Computed values

- hexagonal GaZn2O2N (space group P6_3mc, hexagonal): r2SCAN magnetization M 0.0 μ_B/atom
- hexagonal Al3AuTa2 (space group P6_3/mmc, hexagonal): r2SCAN formation energy from the elements -0.4 eV/atom